First-principles data

compound; symmetry; experimental value; theory; remark; E_form [eV per atom]
NiRu; R-3m; -; DFT-PBE; doubtful: it includes the strain energy of another functional's geometry; 0.2
NiCdZn2O4; Amm2; -; WC; doubtful: it includes the strain energy of another functional's geometry; -1.1
Li2AgF3 (lithium silver fluoride); P6_3/mcm, hexagonal; -; DFT-PBE; -; -2.2
Mn2AuZn; P4/mmm; -; DFT-PBEsol; -; 0.1
Ta2MoRu3Si3 (tantalum molybdenum ruthenium silicide); Amm2, orthorhombic; -; DFT-r2SCAN; -; -0.6
Co2NiRuSi8 (cobalt nickel ruthenium silicide); Pmm2, orthorhombic; -; DFT-PBEsol; doubtful: it includes the strain energy of another functional's geometry; -0.5
Ba2SbVO6; Pm, monoclinic; -; DFT-PBE; doubtful: it includes the strain energy of another functional's geometry; -2.2
Ca2ScNbO6 (calcium scandium niobium oxide); P4/mmm, tetragonal; -; DFT-PBEsol; -; -3.1
Zr2HfSiO8; Pmmm, orthorhombic; -; DFT-r2SCAN; -; -3.4
nickel trialuminide; C2/m, monoclinic; NiAl3 (orthorhombic, Pnma): formation enthalpy -150.6 kJ/mol (298 K); PET-OMat-S (machine-learned potential); -; -0.2
SnReS3Se; P3m1; -; DFT-PBE; doubtful: it includes the strain energy of another functional's geometry; -0.1
Pb3Ge13 (lead germanide); P3m1, trigonal; -; PET-OMat-S (machine-learned potential); -; 0.2
MnFe3 intermetallic; C2/m, monoclinic; -; DFT-PBE; -; 0.0
TlCrTe2 (thallium chromium telluride); P4/mmm, tetragonal; -; DFT-PBEsol; doubtful; 0.3
ZnSnSSe; P-6m2, hexagonal; -; DFT (LDA); doubtful: it includes the strain energy of another functional's geometry; -0.3
chalcopyrite CuAlSe2; I-42d; -; WC; doubtful: it includes the strain energy of another functional's geometry; -0.6
ordered TiSi0.5Ge0.5; Pmmm, orthorhombic; -; PET-OMAD-S (machine-learned potential); -; -0.6
V6FePd intermetallic; Pm-3, cubic; -; SevenNet-l3i5 (machine-learned potential); -; -0.2
BaSrMnO4 (barium strontium manganese oxide); Pna2_1, orthorhombic; -; PBE+U; -; -2.6
In3P2As; Cc; -; DFT-PBEsol; -; -0.2
MnPtPd2Co4 intermetallic; Pmmm, orthorhombic; -; MACE-MPA-0 (machine-learned potential); -; 0.0
Ag4In intermetallic; P-6m2, hexagonal; -; SevenNet-l3i5 (machine-learned potential); -; 0.0
TiSr2GeO6; Fm-3m, cubic; -; MACE-MPA-0 (machine-learned potential); -; -2.9
Sr2MnO3 (strontium manganese oxide); Immm, orthorhombic; -; DFT-PBE; -; -2.4